When polar orthorhombic (Pca21) HfO2 with Sm on 12.5% of the cation sites and compensating vacancies on 3.12% of the O sites (stress-free, one quasi-random Hf28Sm4O62 cell, uniform polarization reversal with the polar and spacer layers swapping roles) is calculated with r²SCAN+rVV10 (remark: not checked against measurements), the ferroelectric switching energy barrier is 51.2 meV per formula unit, the energy difference between the reversed and initial states at fixed dopant positions is 47.6 meV per formula unit and the ½ΔP on switching, c-axis component is 42.2 μC/cm². We ran r²SCAN+rVV10//rev-vdW-DF2 on cyclo[CCCHCHCH] adsorbed on Ni/Si-terminated NiSi(111) (remark: the same calculation in rev-vdW-DF2 missed its lab check) and found that its ΔE_form (ref. CH₄(g) and H₂(g)) is 5.95 eV.